| crystal | space group | system | method | remark | result | expt. |
|---|---|---|---|---|---|---|
| In4Sb3N | P-43m | - | LDA | - | heat of formation 0.08 eV per atom | - |
| ordered PdSe1.5S0.5 | #4 | - | rVV10 | - | average DOS within approximately ±0.4 eV of the Fermi level 0.221 states/eV per atom | - |
| BiPO4 (001) | #63 | 14.4 Å film | PBEsol | - | calculated minimum direct band gap 3.800 eV | - |
| Sr2N (11-20) | #166 | 9.5 Å film | r2SCAN+D3(BJ) | - | average DOS within approximately ±0.2 eV of the Fermi level 0.350 states/eV per atom | - |
| CdPbSSe | #160 | - | PET-MAD-S 1.6 (machine-learned potential) | - | heat of formation -0.65 eV per atom | - |
| alpha-Sb2Te3 | - | freestanding sheet, 2 layers | HSE06 | - | calculated minimum direct band gap 0.724 eV | - |
| MgTe (110) | #216 | 11.5 Å film | LDA | - | ionisation energy 5.98 eV | - |
| AlBN2 (11-20) | #156 | 5.7 Å film | r2SCAN+rVV10 | - | calculated band gap 2.75 eV | - |
| Al2Si2O7 (001) | #15 | 13.2 Å film | PBEsol | - | EA 2.11 eV | - |
| VTaTiN3 | #5 | - | r2SCAN | - | volume per atom 9.7 A^3/atom | - |
| SnO | - | indium substituting for tin in a sheet, 5.56% In | revPBE+D3(BJ) | - | electron work function 4.39 eV | - |
| In2Al2As3P | Fmm2 | neutral P-on-Al antisite, 40-atom cell, from the pure elements | r2SCAN+D3(BJ)-ATM | doubtful: it includes the strain energy of another functional's geometry | defect formation enthalpy ΔHf 3.07 eV | - |
| delta′-NbN | P63/mmc | (10-10) surface, 5.1 Å film | PBEsol | - | average DOS within approximately ±0.2 eV of the Fermi level 0.772 states/eV per atom | - |
| ordered Mo0.5W0.5S2 | #12 | freestanding sheet, 1 layer | vdW-DF-C09 | - | ionisation energy 5.91 eV | - |
| In3NPAs | #156 | neutral nitrogen vacancy, 24-atom cell | r2SCAN | - | average DOS within approximately ±0.4 eV of the Fermi level 0.175 states/eV per atom | - |
| γ-GaSe | R3m | sheet, 3 layers | LDA+SOC | - | EA 4.32 eV | GaSe (phase not stated): electron affinity = 3.35 eV |